{"compound": "(001)-oriented Ti2V2C3 surface", "space_group": "C2/m, No. 12", "system": "9.9 Å film", "method": "GGA-PBEsol", "surface energy [J/m²]": 2.64}
{"compound": "(010)-oriented Y2Ni3B6 surface", "space_group": "Cmmm, No. 65", "system": "12.9 Å film", "method": "MS-PBEl", "remark": "doubtful: it includes the strain energy of another functional's geometry", "surface energy [J/m²]": 2.94}
{"compound": "(101)-oriented Hf5Ru4Ni surface", "space_group": "P4/mmm, No. 123", "system": "12.5 Å film", "method": "r²SCAN", "remark": "doubtful: the cells may differ in a second way, such as a distortion that only some of them made, so their differences needn't come from the stated change", "surface energy [J/m²]": 2.79}
{"compound": "(010)-oriented YSc2Hf3N6 surface", "space_group": "C2/m, No. 12", "system": "4.8 Å film", "method": "r2SCAN+D3(BJ)+SOC", "remark": "doubtful: it includes the strain energy of another functional's geometry", "surface energy [J/m²]": 3.61}